Calculated properties

## the reaction CH3C(O)2CHC(O)O* + O* → CH3C(O)2CC(O)O* + OH* on Rh(100)
r2SCAN+rVV10//rev-vdW-DF2 results
remark: the same calculation in rev-vdW-DF2 missed its lab check
activation barrier from the separately adsorbed reactants: 1.86 eV